[r2SCAN on r2SCAN+rVV10 geometries] pair of scandium atoms replacing aluminum at the 180-degree domain wall on (101̄0) in wurtzite AlN, the zigzag inversion boundary IDB*, charge 0, defect at (0.333, 0.667, 0) and (0.333, -0.333, 0) of the non-polar parent's cell, one defect per 93 Å² of wall, wall moving held flat (remark: not checked against measurements): barrier to the wall stepping through the defect in the more favourable direction = 3.003 eV, harder-direction activation barrier for a domain-wall step across the defect = 3.192 eV, overall barrier to wall passage through the defect, lower-barrier direction = 3.198 eV, overall activation energy for the domain wall to cross the defect, harder direction = 3.235 eV, ΔE‡ for motion of the undefected domain wall, same area of wall = 3.110 eV